Task: estimate the PBEsol result for CoIrRuTa [Pmmm, no. 47].
Answer: E<sub>form</sub> -0.39 eV/atom